DFT results

Crystal & Case & Functional & Remark & log10 γ (reaction probability per gas-phase collision with the surface, no blocking by the layer, 300 °C) \\
\hline
the reaction MoCl5* → MoCl4* + Cl* on Mo(321) precovered with 10.8 NH per nm² & 1.11 nm² cell & harmonic transition-state theory on optB88-vdW//rev-vdW-DF2 & the same calculation in rev-vdW-DF2 missed its lab check on clean surfaces' barriers; the saddle has no imaginary mode on a rigid slab; the layer rearranges into a higher form than its reference, and a lower one may exist; may be too fast, as any rise to the separated fragments isn't counted & 0.0 \\
SiH$_2$I$_2$* → SiHI$_2$* + H* on F-precovered, Si-terminated TaSi$_2$(10-12) (15.7 F/nm²) & slab cell with a surface area of 1.53 nm² & harmonic transition-state theory on RPBE//rev-vdW-DF2 & the layer has a lower arrangement that the search missed; the surface itself rearranges; the layer rearranges into a lower form than its reference; the search may have missed a lower arrangement of the layer; may include a further rebuilding of the surface & -21.1 \\
decomposition of HCOOH* into HCOO* and H* over Ru(0001) with MeCp preadsorbed at 1.9 × 10¹⁴ cm⁻² & slab cell with a surface area of 1.59 nm² & harmonic transition-state theory on rev-vdW-DF2 & this method missed its lab check on clean surfaces' barriers; any barrier to entering the layer is left out & 0.0 \\
reaction Pt(CH3)3(Cp)* → Pt(CH3)2(Cp)* + CH3* on Si-terminated PtSi(011) (axes b < a < c) precovered with 2.5 H per nm² & slab cell with a surface area of 1.58 nm² & harmonic transition-state theory on RPBE//rev-vdW-DF2 & any barrier to entering the layer is left out; only an estimate, as no saddle converged; may be too fast, as any rise to the separated fragments isn't counted & -12.2 \\
reaction Ir(cod)(Cp)* → Ir(cyclo[CCH2CH2CHCHCH2CH2CH])(Cp)* + H* on Ir(111) precovered with 5.6 CO per nm² & 1.61 nm² cell, cod: 1,5-cyclooctadiene & harmonic transition-state theory on RPBE//rev-vdW-DF2 & any barrier to entering the layer is left out; may be too fast, as any rise to the separated fragments isn't counted & -25.9 \\
the reaction Cu(P(CH3)3)(Cp)* → Cu(P(CH3)3)* + (Cp)* on Al-terminated θ-CuAl2(001) precovered with 6.0 C2H5 per nm² & 1.83 nm² cell & harmonic transition-state theory on rev-vdW-DF2 & this method missed its lab check on clean surfaces' barriers; the saddle has no imaginary mode on a rigid slab; the surface itself rearranges; the layer rearranges into a higher form than its reference, and a lower one may exist; the search may have missed a lower arrangement of the layer; getting through the layer probably has a higher barrier; may be too fast, as any rise to the separated fragments isn't counted & -21.7 \\
reaction Rh(CH2CHCHCH2)(Cp)* → Rh(CH2CHCCH2)(Cp)* + H* on Rh(111) precovered with 5.7 NH per nm² & slab cell with a surface area of 1.57 nm² & harmonic transition-state theory on rev-vdW-DF2 & this method missed its lab check on clean surfaces' barriers; may be too fast, as any rise to the separated fragments isn't counted & -6.3 \\
Si$_3$H$_8$* → SiH$_3$SiHSiH$_3$* + H* on Br-precovered, Si-terminated NbSi$_2$(10-12) (6.5 Br/nm²) & slab cell with a surface area of 1.53 nm² & harmonic transition-state theory on RPBE//rev-vdW-DF2 & the surface itself rearranges; the layer rearranges into a higher form than its reference, and a lower one may exist; the barrier may be far too high, as the top wasn't joined to the reactant; getting through the layer probably has a higher barrier; no saddle, as the path falls straight to the products & -25.6 \\